DFT results

Formula & System & Method & Remark & Passivation reaction energy (negative if exothermic) exchanging atoms with O2 molecules and grey As (Fermi level at mid-gap of In0.5Ga0.5As) [eV] \\
\hline
As dangling bond (backed by two Ga and one In) with O in place of the As near the interface of Al2O3 on In0.5Ga0.5As(110) & 1.0 Å into the In0.5Ga0.5As from interface 2, the lower (110) face of In0.5Ga0.5As against Al2O3 & HISS & one site in one model; the defect moves or rebonds away from this site; not checked against measurements & -1.81 \\